Crystal & Space group & Theory & Magnetic moment [μB per atom] \\
\hline
Cl7SbZn & C2/m, No. 12 & r2SCAN+rVV10 & 0.0 \\
Nb4VCo3N & R-3m & DFT-PBEsol & 0.0 \\
Ge3W4 & P4/mmm, No. 123 & DFT-r2SCAN & 0.0 \\
Ba3GeSe5 & I4/mcm, No. 140 & DFT-r2SCAN & 0.0 \\
CsITe3 & P4/nmm, No. 129 & DFT-r2SCAN & 0.0 \\
Ag24Au5 & I-43m & DFT-r2SCAN & 0.0 \\
Cu2Se & P43212, No. 96 & DFT-r2SCAN & 0.0 \\
PdGaAl & R-3m & DFT-r2SCAN & 0.0 \\
CaBe2As2 & P-3m1 & DFT-r2SCAN & 0.0 \\
Be3O3Te2Zn2 & P321, No. 150 & DFT-r2SCAN & 0.0 \\
Sb2Te3 & Pbcn, No. 60 & DFT-r2SCAN & 0.0 \\
CuNiF8 & C2/c & DFT-r2SCAN & 0.0 \\
As6B16Cr3V33 & I4, No. 79 & DFT-r2SCAN & 0.0 \\
Cr2Ga3OTi3 & P63/mcm, No. 193 & DFT-r2SCAN & 0.0 \\
CuSiV & P-62m, No. 189 & DFT-r2SCAN & 0.6 \\
CaMo2O4 & I-4m2 & DFT-HSE06 & 0.0 \\